Calculations on sodium ruthenium niobium oxide (Na₂RuNbO₆) (I2₁2₁2₁, orthorhombic) with r2SCAN yield a calculated min. direct gap of 1.02 eV.